Simulation summary

Calculations on the reaction Ir(CH2CHCH2)(CO)3(g) + 19/2 O3(g) → Ir(s) + 6 CO2(g) + 2 H2(g) + 19/2 O2(g) + 1/2 H2O(g) with rev-vdW-DF2 (remark: this method missed its lab check, putting depositions too far uphill) yield an electronic reaction energy ΔEr of -33.31 eV, a ΔG_rxn (200 °C, each gas at 1 bar) of -38.03 eV, a ΔG_rxn (300 °C, each gas at 1 bar) of -38.98 eV and a ΔG_rxn (400 °C, each gas at 1 bar) of -39.92 eV. Calculations on the reaction Ni(dmap)2(g) + 2 Al(CH3)3(g) + H2(g) → Ni(s) + 2 Al(dmap)(CH3)2(g) + 2 CH4(g) (dmap: 1-dimethylamino-2-propoxide) with rev-vdW-DF2 (remark: this method missed its lab check, putting depositions too far uphill) yield an electronic reaction energy ΔEr of -5.41 eV, a ΔG_rxn (200 °C, each gas at 1 bar) of -4.93 eV, a ΔG_rxn (300 °C, each gas at 1 bar) of -4.87 eV and a ΔG_rxn (400 °C, each gas at 1 bar) of -4.81 eV. With rev-vdW-DF2, we obtain for the reaction CoCp(CO)2(g) + 1/2 CH3CH(CH3)OH(g) → Co(s) + CpH(g) + 1/2 CH3C(CH3)O(g) + 2 CO(g) (remark: this method missed its lab check, putting depositions too far uphill) an electronic reaction energy ΔEr of 2.12 eV, a ΔG_rxn (200 °C, each gas at 1 bar) of 0.49 eV, a ΔG_rxn (300 °C, each gas at 1 bar) of 0.19 eV and a ΔG_rxn (400 °C, each gas at 1 bar) of -0.11 eV. With optB88-vdW//rev-vdW-DF2, we obtain for the conversion of ZrBr4(g) + 2 SiCl4(g) + 6 H2(g) into ZrSi2(s) + 4 HBr(g) + 8 HCl(g) (remark: this method missed its lab check, putting depositions too far uphill) an electronic reaction energy ΔEr of 10.21 eV, a ΔG_rxn (200 °C, each gas at 1 bar) of 7.92 eV, a ΔG_rxn (300 °C, each gas at 1 bar) of 7.45 eV and a ΔG_rxn (400 °C, each gas at 1 bar) of 6.99 eV. With r2SCAN+rVV10//rev-vdW-DF2, we obtain for the reaction Pt(CH3)3Cp(g) + 8 N2H4(g) → Pt(s) + 8 HCN(g) + 7 H2(g) + 8 NH3(g) (remark: this method missed its lab check, putting depositions too far uphill) an electronic reaction energy ΔEr of 2.02 eV, a ΔG_rxn (200 °C, each gas at 1 bar) of -9.62 eV, a ΔG_rxn (300 °C, each gas at 1 bar) of -11.57 eV and a ΔG_rxn (400 °C, each gas at 1 bar) of -13.54 eV. Calculations on the reaction WOCl4(g) + 3/2 chd(g) → W(s) + 4/3 C6H6(g) + CO(g) + 4 HCl(g) (chd: 1,3-cyclohexadiene) with optB88-vdW//rev-vdW-DF2 (remark: this method missed its lab check, putting depositions too far uphill) yield an electronic reaction energy ΔEr of 2.96 eV, a ΔG_rxn (200 °C, each gas at 1 bar) of 0.04 eV, a ΔG_rxn (300 °C, each gas at 1 bar) of -0.47 eV and a ΔG_rxn (400 °C, each gas at 1 bar) of -0.99 eV. Calculations on the reaction Ti(CH3)2Cp2(g) + 2 SiH3N(CH3)2(g) → TiSi2(s) + 2 CpH(g) + 2 CH3NCH2(g) + 1/2 C2H4(g) + 3 H2(g) + CH4(g) with RPBE//rev-vdW-DF2 (remark: this method missed its lab check, putting depositions too far uphill) yield an electronic reaction energy ΔEr of 1.70 eV, a ΔG_rxn (200 °C, each gas at 1 bar) of -2.18 eV, a ΔG_rxn (300 °C, each gas at 1 bar) of -2.90 eV and a ΔG_rxn (400 °C, each gas at 1 bar) of -3.61 eV. Calculations on the reaction Ti(CH3)2Cp2(g) + 1/2 Si2H6(g) → TiSi(s) + 16/7 CpH(g) + 3/2 H2(g) + 4/7 CH4(g) with rev-vdW-DF2 (remark: this method missed its lab check, putting depositions too far uphill) yield an electronic reaction energy ΔEr of 0.45 eV, a ΔG_rxn (200 °C, each gas at 1 bar) of -1.46 eV, a ΔG_rxn (300 °C, each gas at 1 bar) of -1.82 eV and a ΔG_rxn (400 °C, each gas at 1 bar) of -2.18 eV. With RPBE//rev-vdW-DF2, we obtain for the reaction Mo(C6H6)2(g) + 2 SiH3N(CH3)2(g) → MoSi2(s) + C6H6(g) + 2 CH3NCH2(g) + 3 C2H2(g) + 4 H2(g) (remark: this method missed its lab check, putting depositions too far uphill) an electronic reaction energy ΔEr of 5.76 eV, a ΔG_rxn (200 °C, each gas at 1 bar) of 0.29 eV, a ΔG_rxn (300 °C, each gas at 1 bar) of -0.70 eV and a ΔG_rxn (400 °C, each gas at 1 bar) of -1.70 eV. With RPBE//rev-vdW-DF2, we obtain for the reaction Ru(acac)3(g) + 2 CH3OH(g) → Ru(s) + Hacac(g) + 9/2 CH3CHO(g) + 3/2 CH2CO(g) (Hacac: acetylacetone (enol), acac: acetylacetonate) (remark: this method missed its lab check, putting depositions too far uphill) an electronic reaction energy ΔEr of 1.66 eV, a ΔG_rxn (200 °C, each gas at 1 bar) of -2.32 eV, a ΔG_rxn (300 °C, each gas at 1 bar) of -3.04 eV and a ΔG_rxn (400 °C, each gas at 1 bar) of -3.75 eV.